DFT-PBEsol gives LiBeP (space group R-3m) a directionally averaged hole effective mass (harmonic mean) of 0.335 m0, a Hill-averaged shear modulus G_H of 54.77 GPa, a Hill Young's modulus E_H of 129.7 GPa, an elastic modulus C11 of 165.7 GPa and an elastic modulus C12 of 34.50 GPa.
MS-B86bl gives LiLa₂AuO₂Te₂ (space group P-4m2) a directionally averaged hole effective mass (harmonic mean) of 0.394 m0.
DFT (r2SCAN) gives GaGeO₃ (space group P-31m) a directionally averaged hole effective mass (harmonic mean) of 0.531 m0.
r²SCAN+D3(BJ) gives YZnAsO (space group R-3m) a directionally averaged hole effective mass (harmonic mean) of 0.310 m0.
TASK predicts that PbHg₃S₄ (space group I-42m) has a directionally averaged hole effective mass (harmonic mean) of 1.345 m0.
DFT-PBEsol gives NaSbO2 (space group C2/c) (remark: doubtful: it relaxed to a cell whose proportions differ from the given one's by over 8%) a directionally averaged hole effective mass (harmonic mean) of 0.876 m0, a Hill-averaged shear modulus G_H of 23.55 GPa, a Hill Young's modulus E_H of 59.33 GPa, a Poisson's ratio from the Hill-averaged bulk and shear moduli of 0.260 and a longitudinal wave velocity of the polycrystalline aggregate of 3.869 km/s.
DFT (r2SCAN) gives Sc₄FeRu₃In₄ (space group Imm2) (remark: doubtful: the gap is so narrow that the bands may be inverted) a directionally averaged hole effective mass (harmonic mean) of 0.355 m0.
DFT-PBEsol gives ScCu2YO4 (space group P-3m1) (remark: doubtful) a directionally averaged hole effective mass (harmonic mean) of 1.832 m0.
r²SCAN+D3(BJ) gives Sr₂SI₂ (space group R-3m) a directionally averaged hole effective mass (harmonic mean) of 0.710 m0.
DFT-PBEsol predicts that PbSi4C5 (space group I-4) has a directionally averaged hole effective mass (harmonic mean) of 0.489 m0, a Hill-averaged shear modulus G_H of 152.1 GPa, a Hill Young's modulus E_H of 361.6 GPa, an elastic modulus C11 of 365.8 GPa and an elastic modulus C12 of 91.26 GPa.
DFT (r2SCAN) predicts that CsLi₂TeI (space group I4mm) has a directionally averaged hole effective mass (harmonic mean) of 1.278 m0.
r²SCAN+D3(BJ) gives CuH₄WNS₄ (space group I-4) (remark: doubtful) a directionally averaged hole effective mass (harmonic mean) of 2.965 m0.
DFT-PBEsol predicts that KScIn₂Br₆ (space group R3) has a directionally averaged hole effective mass (harmonic mean) of 1.556 m0, a Hill-averaged shear modulus G_H of 3.08 GPa, a Hill Young's modulus E_H of 8.59 GPa, an elastic modulus C11 of 23.41 GPa and an elastic modulus C12 of 19.25 GPa.
DFT (r2SCAN) gives Rb₄Br₃I (space group Cmmm) (remark: doubtful) a directionally averaged hole effective mass (harmonic mean) of 1.840 m0.
DFT-PBEsol gives InSeO₃F (space group P2₁/m) a directionally averaged hole effective mass (harmonic mean) of 1.335 m0.
r²SCAN+D3(BJ) predicts that phosphorus trichloride (space group P-1) (remark: doubtful) has a directionally averaged hole effective mass (harmonic mean) of 1.804 m0.
TASK predicts that LiYNiSi (space group F-43m) has a directionally averaged hole effective mass (harmonic mean) of 0.329 m0.
DFT (r2SCAN) predicts that NbOsP (space group F-43m) has a directionally averaged hole effective mass (harmonic mean) of 0.488 m0.
MS1 predicts that Y2HfZrN2O4 (space group C2) has a directionally averaged hole effective mass (harmonic mean) of 1.059 m0.
DFT (r2SCAN) predicts that Sr₂ZnSbAs (space group Cmc2₁) has a directionally averaged hole effective mass (harmonic mean) of 0.212 m0.
r²SCAN+D3(BJ)-ATM predicts that Ca₂ScTaO₆ (space group R-3) has a directionally averaged hole effective mass (harmonic mean) of 0.754 m0.
DFT (r2SCAN) predicts that CuAgV2O6 (space group R3) (remark: doubtful) has a directionally averaged hole effective mass (harmonic mean) of 3.317 m0.
DFT-PBEsol gives Cs₆B₂AsP₃ (space group P1) (remark: doubtful) a directionally averaged hole effective mass (harmonic mean) of 1.549 m0.
DFT (r2SCAN) predicts that SnGe2Se6 (space group C2/c) (remark: doubtful) has a directionally averaged hole effective mass (harmonic mean) of 0.897 m0.
SG4 predicts that Na₃AgBr₃I (space group Pm-3m) (remark: doubtful) has a directionally averaged hole effective mass (harmonic mean) of 0.618 m0.
TM gives Li₆AsSb (space group P-6m2) a directionally averaged hole effective mass (harmonic mean) of 0.433 m0.
WC gives Cd₂Br₃Cl₃ (space group C2) a directionally averaged hole effective mass (harmonic mean) of 2.282 m0.
PBEsol+D3(BJ) predicts that Rb₄HClBr₂ (space group P2/m) (remark: doubtful) has a directionally averaged hole effective mass (harmonic mean) of 4.235 m0.
r²SCAN+rVV10+SOC predicts that MgPb₄SSe₄ (space group R3m) has a directionally averaged hole effective mass (harmonic mean) of 0.654 m0.
DFT-PBEsol gives Mg2Hg2TeSe3 (space group Cm) (remark: doubtful) a directionally averaged hole effective mass (harmonic mean) of 0.182 m0.
r²SCAN+rVV10 gives GeBi₂SeTe₃ (space group R3m) (remark: doubtful: the gap is so narrow that the bands may be inverted) a directionally averaged hole effective mass (harmonic mean) of 0.280 m0.
mBEEF predicts that Ca₂LaNbO₆ (space group R-3) has a directionally averaged hole effective mass (harmonic mean) of 3.391 m0.